Simulation summary

We ran Boltzmann equation in PET-OMat, on a structure that the potential relaxed and DFT didn't on Li$_2$O$_4$U (Pbam) (temperature: 300) and found that its mean lattice thermal conductivity at 300 K by the Boltzmann equation in a learned potential is 10.16 W/(m K), its lattice thermal conductivity in its best direction at 300 K by the Boltzmann equation in a learned potential is 18.84 W/(m K), its lattice thermal conductivity in its worst direction at 300 K by the Boltzmann equation in a learned potential is 4.16 W/(m K), its ratio of the best direction's lattice thermal conductivity to the worst's at 300 K by the Boltzmann equation in a learned potential is 4.53, its mean lattice thermal conductivity with one isotope of each element at 300 K by the Boltzmann equation in a learned potential is 10.23 W/(m K) and its mean width of the phonons, as a share of their frequency, at 300 K by the Boltzmann equation in a learned potential is 1.9 %. When As$_6$HfK$_2$O$_{12}$ (P2$_1$/c) (temperature: 300) is calculated with Boltzmann equation in PET-MAD, on a structure that the potential relaxed and DFT didn't, the mean lattice thermal conductivity at 300 K by the Boltzmann equation in a learned potential is 0.37 W/(m K), the lattice thermal conductivity in its best direction at 300 K by the Boltzmann equation in a learned potential is 0.45 W/(m K), the lattice thermal conductivity in its worst direction at 300 K by the Boltzmann equation in a learned potential is 0.30 W/(m K), the ratio of the best direction's lattice thermal conductivity to the worst's at 300 K by the Boltzmann equation in a learned potential is 1.51, the mean lattice thermal conductivity with one isotope of each element at 300 K by the Boltzmann equation in a learned potential is 0.37 W/(m K) and the mean width of the phonons, as a share of their frequency, at 300 K by the Boltzmann equation in a learned potential is 6.1 %. When CdP$_2$Rb$_4$ (R$\bar{3}$m) (temperature: 300) is calculated with Boltzmann equation in PET-MAD (on a structure that the potential relaxed and DFT didn't), the mean lattice thermal conductivity at 300 K by the Boltzmann equation in a learned potential is 0.90 W/(m K), the lattice thermal conductivity in its best direction at 300 K by the Boltzmann equation in a learned potential is 0.90 W/(m K), the lattice thermal conductivity in its worst direction at 300 K by the Boltzmann equation in a learned potential is 0.80 W/(m K), the ratio of the best direction's lattice thermal conductivity to the worst's at 300 K by the Boltzmann equation in a learned potential is 1.12, the mean lattice thermal conductivity with one isotope of each element at 300 K by the Boltzmann equation in a learned potential is 0.90 W/(m K) and the mean width of the phonons, as a share of their frequency, at 300 K by the Boltzmann equation in a learned potential is 4.4 %. When O$_{12}$Tl$_6$U (R$\bar{3}$) (temperature: 300) is calculated with Boltzmann equation in PET-OMat, on a structure that the potential relaxed and DFT didn't, the mean lattice thermal conductivity at 300 K by the Boltzmann equation in a learned potential is 1.71 W/(m K), the lattice thermal conductivity in its best direction at 300 K by the Boltzmann equation in a learned potential is 2.06 W/(m K), the lattice thermal conductivity in its worst direction at 300 K by the Boltzmann equation in a learned potential is 1.54 W/(m K), the ratio of the best direction's lattice thermal conductivity to the worst's at 300 K by the Boltzmann equation in a learned potential is 1.33, the mean lattice thermal conductivity with one isotope of each element at 300 K by the Boltzmann equation in a learned potential is 1.72 W/(m K) and the mean width of the phonons, as a share of their frequency, at 300 K by the Boltzmann equation in a learned potential is 6.3 %. When O$_4$ScTa (I$\bar{4}$m2) (temperature: 300) is calculated with Boltzmann equation in PET-OMAD, on a structure that the potential relaxed and DFT didn't, the mean lattice thermal conductivity at 300 K by the Boltzmann equation in a learned potential is 11.66 W/(m K), the lattice thermal conductivity in its best direction at 300 K by the Boltzmann equation in a learned potential is 14.82 W/(m K), the lattice thermal conductivity in its worst direction at 300 K by the Boltzmann equation in a learned potential is 5.36 W/(m K), the ratio of the best direction's lattice thermal conductivity to the worst's at 300 K by the Boltzmann equation in a learned potential is 2.77, the mean lattice thermal conductivity with one isotope of each element at 300 K by the Boltzmann equation in a learned potential is 11.67 W/(m K) and the mean width of the phonons, as a share of their frequency, at 300 K by the Boltzmann equation in a learned potential is 2.1 %. We ran Boltzmann equation in PET-MAD, on a structure that the potential relaxed and DFT didn't on O$_4$PtSn (P2/m) (temperature: 300, grain: 20) and found that its mean lattice thermal conductivity at 300 K by the Boltzmann equation in a learned potential is 26.10 W/(m K), its lattice thermal conductivity in its best direction at 300 K by the Boltzmann equation in a learned potential is 40.92 W/(m K), its lattice thermal conductivity in its worst direction at 300 K by the Boltzmann equation in a learned potential is 16.95 W/(m K), its ratio of the best direction's lattice thermal conductivity to the worst's at 300 K by the Boltzmann equation in a learned potential is 2.41, its mean lattice thermal conductivity with one isotope of each element at 300 K by the Boltzmann equation in a learned potential is 26.66 W/(m K) and its mean width of the phonons, as a share of their frequency, at 300 K by the Boltzmann equation in a learned potential is 0.9 %. We ran Boltzmann equation in PET-MAD, on a structure that the potential relaxed and DFT didn't on BiKO$_3$Sr (P6$_3$) (temperature: 300) and found that its mean lattice thermal conductivity at 300 K by the Boltzmann equation in a learned potential is 1.60 W/(m K), its lattice thermal conductivity in its best direction at 300 K by the Boltzmann equation in a learned potential is 1.86 W/(m K), its lattice thermal conductivity in its worst direction at 300 K by the Boltzmann equation in a learned potential is 1.47 W/(m K), its ratio of the best direction's lattice thermal conductivity to the worst's at 300 K by the Boltzmann equation in a learned potential is 1.26, its mean lattice thermal conductivity with one isotope of each element at 300 K by the Boltzmann equation in a learned potential is 1.61 W/(m K) and its mean width of the phonons, as a share of their frequency, at 300 K by the Boltzmann equation in a learned potential is 4.8 %. When AsRhS (Pmn2$_1$) (temperature: 300) is calculated with Boltzmann equation in PET-MAD, on a structure that the potential relaxed and DFT didn't, the mean lattice thermal conductivity at 300 K by the Boltzmann equation in a learned potential is 36.19 W/(m K), the lattice thermal conductivity in its best direction at 300 K by the Boltzmann equation in a learned potential is 42.02 W/(m K), the lattice thermal conductivity in its worst direction at 300 K by the Boltzmann equation in a learned potential is 28.46 W/(m K), the ratio of the best direction's lattice thermal conductivity to the worst's at 300 K by the Boltzmann equation in a learned potential is 1.48, the mean lattice thermal conductivity with one isotope of each element at 300 K by the Boltzmann equation in a learned potential is 36.32 W/(m K) and the mean width of the phonons, as a share of their frequency, at 300 K by the Boltzmann equation in a learned potential is 0.3 %. When O$_2$Zr (Pca2$_1$) (temperature: 300) is calculated with Boltzmann equation in PET-OMAD, on a structure that the potential relaxed and DFT didn't, the mean lattice thermal conductivity at 300 K by the Boltzmann equation in a learned potential is 8.39 W/(m K), the lattice thermal conductivity in its best direction at 300 K by the Boltzmann equation in a learned potential is 8.72 W/(m K), the lattice thermal conductivity in its worst direction at 300 K by the Boltzmann equation in a learned potential is 7.82 W/(m K), the ratio of the best direction's lattice thermal conductivity to the worst's at 300 K by the Boltzmann equation in a learned potential is 1.12, the mean lattice thermal conductivity with one isotope of each element at 300 K by the Boltzmann equation in a learned potential is 8.46 W/(m K) and the mean width of the phonons, as a share of their frequency, at 300 K by the Boltzmann equation in a learned potential is 1.9 %. Experiment gives O2Zr (cubic, Fm-3m) a thermal conductivity of 2 W/(m K) (ceramic). We ran Boltzmann equation in PET-MAD, on a structure that the potential relaxed and DFT didn't on Li$_3$NO$_3$W (R3m) (temperature: 300) and found that its mean lattice thermal conductivity at 300 K by the Boltzmann equation in a learned potential is 11.79 W/(m K), its lattice thermal conductivity in its best direction at 300 K by the Boltzmann equation in a learned potential is 12.66 W/(m K), its lattice thermal conductivity in its worst direction at 300 K by the Boltzmann equation in a learned potential is 11.35 W/(m K), its ratio of the best direction's lattice thermal conductivity to the worst's at 300 K by the Boltzmann equation in a learned potential is 1.12, its mean lattice thermal conductivity with one isotope of each element at 300 K by the Boltzmann equation in a learned potential is 12.02 W/(m K) and its mean width of the phonons, as a share of their frequency, at 300 K by the Boltzmann equation in a learned potential is 1.5 %. When N$_2$PRb (Cmce) (temperature: 300) is calculated with Boltzmann equation in PET-MAD, on a structure that the potential relaxed and DFT didn't, the mean lattice thermal conductivity at 300 K by the Boltzmann equation in a learned potential is 6.59 W/(m K), the lattice thermal conductivity in its best direction at 300 K by the Boltzmann equation in a learned potential is 10.55 W/(m K), the lattice thermal conductivity in its worst direction at 300 K by the Boltzmann equation in a learned potential is 1.73 W/(m K), the ratio of the best direction's lattice thermal conductivity to the worst's at 300 K by the Boltzmann equation in a learned potential is 6.08, the mean lattice thermal conductivity with one isotope of each element at 300 K by the Boltzmann equation in a learned potential is 6.62 W/(m K) and the mean width of the phonons, as a share of their frequency, at 300 K by the Boltzmann equation in a learned potential is 1.5 %. We ran Boltzmann equation in PET-OMat, on a structure that the potential relaxed and DFT didn't on La3HoO4Te2 (P4mm) (temperature: 300) and found that its mean lattice thermal conductivity at 300 K by the Boltzmann equation in a learned potential is 5.59 W/(m K), its lattice thermal conductivity in its best direction at 300 K by the Boltzmann equation in a learned potential is 7.62 W/(m K), its lattice thermal conductivity in its worst direction at 300 K by the Boltzmann equation in a learned potential is 1.54 W/(m K), its ratio of the best direction's lattice thermal conductivity to the worst's at 300 K by the Boltzmann equation in a learned potential is 4.94, its mean lattice thermal conductivity with one isotope of each element at 300 K by the Boltzmann equation in a learned potential is 5.67 W/(m K) and its mean width of the phonons, as a share of their frequency, at 300 K by the Boltzmann equation in a learned potential is 1.8 %. When Bi$_2$PbTe$_4$ (R$\bar{3}$m) (temperature: 300) is calculated with Boltzmann equation in PET-MAD (on a structure that the potential relaxed and DFT didn't), the mean lattice thermal conductivity at 300 K by the Boltzmann equation in a learned potential is 1.10 W/(m K), the lattice thermal conductivity in its best direction at 300 K by the Boltzmann equation in a learned potential is 1.40 W/(m K), the lattice thermal conductivity in its worst direction at 300 K by the Boltzmann equation in a learned potential is 0.50 W/(m K), the ratio of the best direction's lattice thermal conductivity to the worst's at 300 K by the Boltzmann equation in a learned potential is 2.98, the mean lattice thermal conductivity with one isotope of each element at 300 K by the Boltzmann equation in a learned potential is 1.10 W/(m K) and the mean width of the phonons, as a share of their frequency, at 300 K by the Boltzmann equation in a learned potential is 3.3 %. When AgCsHg$_3$O$_4$ (P$\bar{4}$2$_1$m) (temperature: 300) is calculated with Boltzmann equation in PET-MAD, on a structure that the potential relaxed and DFT didn't, the mean lattice thermal conductivity at 300 K by the Boltzmann equation in a learned potential is 0.32 W/(m K), the lattice thermal conductivity in its best direction at 300 K by the Boltzmann equation in a learned potential is 0.34 W/(m K), the lattice thermal conductivity in its worst direction at 300 K by the Boltzmann equation in a learned potential is 0.32 W/(m K), the ratio of the best direction's lattice thermal conductivity to the worst's at 300 K by the Boltzmann equation in a learned potential is 1.06, the mean lattice thermal conductivity with one isotope of each element at 300 K by the Boltzmann equation in a learned potential is 0.32 W/(m K) and the mean width of the phonons, as a share of their frequency, at 300 K by the Boltzmann equation in a learned potential is 5.8 %. We ran Boltzmann equation in PET-MAD, on a structure that the potential relaxed and DFT didn't on Bi$_2$InNaO$_6$ (P2$_1$) (temperature: 300) and found that its mean lattice thermal conductivity at 300 K by the Boltzmann equation in a learned potential is 1.29 W/(m K), its lattice thermal conductivity in its best direction at 300 K by the Boltzmann equation in a learned potential is 1.34 W/(m K), its lattice thermal conductivity in its worst direction at 300 K by the Boltzmann equation in a learned potential is 1.25 W/(m K), its ratio of the best direction's lattice thermal conductivity to the worst's at 300 K by the Boltzmann equation in a learned potential is 1.07, its mean lattice thermal conductivity with one isotope of each element at 300 K by the Boltzmann equation in a learned potential is 1.29 W/(m K) and its mean width of the phonons, as a share of their frequency, at 300 K by the Boltzmann equation in a learned potential is 7.5 %. When M'-O$_4$TaY (temperature: 300) is calculated with Boltzmann equation in PET-OMAD, on a structure that the potential relaxed and DFT didn't, the mean lattice thermal conductivity at 300 K by the Boltzmann equation in a learned potential is 5.84 W/(m K), the lattice thermal conductivity in its best direction at 300 K by the Boltzmann equation in a learned potential is 7.28 W/(m K), the lattice thermal conductivity in its worst direction at 300 K by the Boltzmann equation in a learned potential is 3.94 W/(m K), the ratio of the best direction's lattice thermal conductivity to the worst's at 300 K by the Boltzmann equation in a learned potential is 1.85, the mean lattice thermal conductivity with one isotope of each element at 300 K by the Boltzmann equation in a learned potential is 5.84 W/(m K) and the mean width of the phonons, as a share of their frequency, at 300 K by the Boltzmann equation in a learned potential is 2.1 %. When La$_2$O$_2$Te (I4/mmm) (temperature: 300) is calculated with Boltzmann equation in PET-MAD, on a structure that the potential relaxed and DFT didn't, the mean lattice thermal conductivity at 300 K by the Boltzmann equation in a learned potential is 9.13 W/(m K), the lattice thermal conductivity in its best direction at 300 K by the Boltzmann equation in a learned potential is 11.28 W/(m K), the lattice thermal conductivity in its worst direction at 300 K by the Boltzmann equation in a learned potential is 4.83 W/(m K), the ratio of the best direction's lattice thermal conductivity to the worst's at 300 K by the Boltzmann equation in a learned potential is 2.33, the mean lattice thermal conductivity with one isotope of each element at 300 K by the Boltzmann equation in a learned potential is 9.32 W/(m K) and the mean width of the phonons, as a share of their frequency, at 300 K by the Boltzmann equation in a learned potential is 1.4 %. When MgO$_4$PtZn (Imma) (temperature: 300) is calculated with Boltzmann equation in PET-MAD, on a structure that the potential relaxed and DFT didn't, the mean lattice thermal conductivity at 300 K by the Boltzmann equation in a learned potential is 19.57 W/(m K), the lattice thermal conductivity in its best direction at 300 K by the Boltzmann equation in a learned potential is 28.44 W/(m K), the lattice thermal conductivity in its worst direction at 300 K by the Boltzmann equation in a learned potential is 14.89 W/(m K), the ratio of the best direction's lattice thermal conductivity to the worst's at 300 K by the Boltzmann equation in a learned potential is 1.91, the mean lattice thermal conductivity with one isotope of each element at 300 K by the Boltzmann equation in a learned potential is 19.85 W/(m K) and the mean width of the phonons, as a share of their frequency, at 300 K by the Boltzmann equation in a learned potential is 1.6 %. When CaLiSb (Pnma) (temperature: 300) is calculated with Boltzmann equation in PET-MAD, on a structure that the potential relaxed and DFT didn't, the mean lattice thermal conductivity at 300 K by the Boltzmann equation in a learned potential is 3.15 W/(m K), the lattice thermal conductivity in its best direction at 300 K by the Boltzmann equation in a learned potential is 3.64 W/(m K), the lattice thermal conductivity in its worst direction at 300 K by the Boltzmann equation in a learned potential is 2.36 W/(m K), the ratio of the best direction's lattice thermal conductivity to the worst's at 300 K by the Boltzmann equation in a learned potential is 1.54, the mean lattice thermal conductivity with one isotope of each element at 300 K by the Boltzmann equation in a learned potential is 3.20 W/(m K) and the mean width of the phonons, as a share of their frequency, at 300 K by the Boltzmann equation in a learned potential is 1.7 %. We ran Boltzmann equation in PET-OMat, on a structure that the potential relaxed and DFT didn't on Ho$_2$LaO$_3$Sb (C2/m) (temperature: 300) and found that its mean lattice thermal conductivity at 300 K by the Boltzmann equation in a learned potential is 2.85 W/(m K), its lattice thermal conductivity in its best direction at 300 K by the Boltzmann equation in a learned potential is 4.11 W/(m K), its lattice thermal conductivity in its worst direction at 300 K by the Boltzmann equation in a learned potential is 1.75 W/(m K), its ratio of the best direction's lattice thermal conductivity to the worst's at 300 K by the Boltzmann equation in a learned potential is 2.35, its mean lattice thermal conductivity with one isotope of each element at 300 K by the Boltzmann equation in a learned potential is 2.85 W/(m K) and its mean width of the phonons, as a share of their frequency, at 300 K by the Boltzmann equation in a learned potential is 2.5 %. We ran Boltzmann equation in PET-MAD, on a structure that the potential relaxed and DFT didn't on RbAuF6 (R-3) (temperature: 300) and found that its mean lattice thermal conductivity at 300 K by the Boltzmann equation in a learned potential is 0.84 W/(m K), its lattice thermal conductivity in its best direction at 300 K by the Boltzmann equation in a learned potential is 0.97 W/(m K), its lattice thermal conductivity in its worst direction at 300 K by the Boltzmann equation in a learned potential is 0.78 W/(m K), its ratio of the best direction's lattice thermal conductivity to the worst's at 300 K by the Boltzmann equation in a learned potential is 1.25, its mean lattice thermal conductivity with one isotope of each element at 300 K by the Boltzmann equation in a learned potential is 0.84 W/(m K) and its share of the lattice thermal conductivity that is tunnelling between modes at 300 K by the Boltzmann equation in a learned potential is 14 %. When rutile ZnF2 (P42/mnm) (temperature: 300) is calculated with Boltzmann equation in PET-MAD (on a structure that the potential relaxed and DFT didn't), the mean lattice thermal conductivity at 300 K by the Boltzmann equation in a learned potential is 7.17 W/(m K). We ran Boltzmann equation in PET-MAD (on a structure that the potential relaxed and DFT didn't) on B$_2$HfHgO$_6$ (R$\bar{3}$) (temperature: 300) and found that its mean lattice thermal conductivity at 300 K by the Boltzmann equation in a learned potential is 3.90 W/(m K), its lattice thermal conductivity in its best direction at 300 K by the Boltzmann equation in a learned potential is 4.30 W/(m K), its lattice thermal conductivity in its worst direction at 300 K by the Boltzmann equation in a learned potential is 3.10 W/(m K), its ratio of the best direction's lattice thermal conductivity to the worst's at 300 K by the Boltzmann equation in a learned potential is 1.42, its mean lattice thermal conductivity with one isotope of each element at 300 K by the Boltzmann equation in a learned potential is 4.00 W/(m K) and its mean width of the phonons, as a share of their frequency, at 300 K by the Boltzmann equation in a learned potential is 2.2 %. We ran Boltzmann equation in PET-OMat, on a structure that the potential relaxed and DFT didn't on BaF$_6$Ni (R$\bar{3}$) (temperature: 300) and found that its mean lattice thermal conductivity at 300 K by the Boltzmann equation in a learned potential is 1.82 W/(m K), its lattice thermal conductivity in its best direction at 300 K by the Boltzmann equation in a learned potential is 2.65 W/(m K), its lattice thermal conductivity in its worst direction at 300 K by the Boltzmann equation in a learned potential is 1.41 W/(m K), its ratio of the best direction's lattice thermal conductivity to the worst's at 300 K by the Boltzmann equation in a learned potential is 1.88, its mean lattice thermal conductivity with one isotope of each element at 300 K by the Boltzmann equation in a learned potential is 1.84 W/(m K) and its mean width of the phonons, as a share of their frequency, at 300 K by the Boltzmann equation in a learned potential is 3.1 %.